Calculated properties

With GGA-PBE, we obtain for GeSiO₄(010) surface (No. 65) (9.3-Å-thick slab) a surface energy of 1.0 J/m².
With GGA-PBE, we obtain for Ag₂CO₃(001) surface (No. 11) (14.8-Å-thick slab) (remark: doubtful: it includes the strain energy of another functional's geometry) a surface energy of 0.3 J/m².
Calculations on L10 NiFe(110) surface (5.3-Å-thick slab) with GGA-PBEsol yield a surface energy of 2.7 J/m².
With PET-OMAD-S (machine-learned potential), we obtain for trigonal Te(0001) surface (9.9-Å-thick slab) a surface energy of 0.4 J/m².